{"compound": "YScB2O6", "space_group": "R-3", "method": "r2SCAN shifted to the HSE06 gap", "static index of refraction (electronic only)": 1.77, "ion-clamped dielectric constant": 3.15, "refractive index at 589 nm": 1.79, "Δn(λ → ∞)": 0.058, "Δn(589 nm)": 0.060, "Abbe coefficient": 58}
{"compound": "USrK2Se4", "space_group": "P2/m", "method": "r2SCAN+rVV10 shifted to the HSE06 gap", "static index of refraction (electronic only)": 2.10, "ion-clamped dielectric constant": 4.42, "refractive index at 589 nm": 2.20, "Δn(λ → ∞)": 0.138, "Δn(589 nm)": 0.192, "photon energy hν at the 1 per micron onset of direct absorption [eV]": 2.79}
{"compound": "SnSrTe2", "space_group": "P4/mmm", "method": "r2SCAN+rVV10 shifted to the HSE06 gap", "static index of refraction (electronic only)": 4.22, "ion-clamped dielectric constant": 17.8, "refractive index at 589 nm": 3.78, "Δn(λ → ∞)": 0.241, "Δn(589 nm)": 1.019, "photon energy hν at the 1 per micron onset of direct absorption [eV]": 0.85}
{"compound": "half-Heusler RuZrTe", "method": "r2SCAN shifted to the HSE06 gap", "static index of refraction (electronic only)": 3.87, "ion-clamped dielectric constant": 15.0, "refractive index at 589 nm": 4.69, "photon energy hν at the 1 per micron onset of direct absorption [eV]": 1.84, "computed absorption edge offset above E_g [eV]": 0.09, "photon energy hν at the 10 per micron onset of direct absorption [eV]": 2.62}